Ba₁₅CdZr₁₂Ti₄O₄₈ (Cm, no. 8), (111̄) facet / DFT (r2SCAN) (remark: may be polar) / γ_surf: 1.17 J/m^2